First-principles data

1. MgZnO2 (space group R-3m): r2SCAN meta-GGA orientationally averaged effective hole mass (harmonic average) 1.190 m_e